Computed values

compound	system	theory	remark	outward kinetic energy left to the GeF once it has escaped (estimated after a recoil of 5.666 eV) [eV]	outward kinetic energy left to the GeF once it has escaped (estimated after a recoil of 6.671 eV) [eV]
initially bare Ge(100), with buckled dimers (p(2×2)), then modified (added F: 3.1 per nm²)	recoil ejection of GeF from the surface, kick along the outward normal to the group GeF as a whole, which has 3 Ge-Ge bonds to the surface and whose Ge lies 1.67 Å below the highest atom, 1.28 nm² cell at 0 K	r2SCAN molecular dynamics	not checked against measurements	0.12	1.41